Simulation summary

YCu₂Sn₂ (P4/nmm, #129), biaxially strained by +1% in the (001) plane by HSE06 (remark: doubtful) => density of electronic states g(E) within roughly 0.2 eV on either side of the Fermi level 0.255 states/eV per atom